Simulation summary

| Compound | Space group | System | Theory | Work function [eV] |
|---|---|---|---|---|
| F1 N5 Y6 | C2/m, no. 12 | (010) surface plane, 15.5 Å thick layer | HSE12s | 2.99 |
| TaCo2B4 | Immm | (001) surface, 12.4 Å film | HISS | 5.51 |
| Mg2IrAl3 | P63/mmc | (10-10) surface, 9.1 Å film | HSE06 hybrid DFT | 3.83 |
| Rh8 Ru1 | I4/mmm, no. 139 | (100) surface plane, 8.0 Å thick layer | HSE06 hybrid DFT | 4.25 |
| Sb1 Sc2 Se1 | P-6m2, no. 187 | (11-20) surface plane, 3.9 Å thick layer | HSE06 hybrid DFT | 4.17 |
| Ti3W3Al2 | R32 | (10-10) surface, 6.1 Å film | HSEsol | 4.06 |
| SrPdRuGe2 | I-4m2 | (100) surface, 4.2 Å film | r2SCAN+SOC | 3.94 |
| YScIr | Pnma | (001) surface, 8.6 Å film | HSEsol | 2.96 |
| Cu2 La2 Mg1 | P4/mbm, no. 127 | (101) surface plane, 7.0 Å thick layer | r2SCAN meta-GGA | 2.84 |
| Mo4 V1 | C2/m, no. 12 | (100) surface plane, 18.9 Å thick layer | r2SCAN meta-GGA | 4.10 |
| Ba3 Ge2 Zn4 | C2/m, no. 12 | (010) surface plane, 4.4 Å thick layer | r2SCAN meta-GGA | 2.62 |
| Hf1 N1 Ti2 | Cmmm, no. 65 | (100) surface plane, 9.1 Å thick layer | DFT (PBEsol) | 4.23 |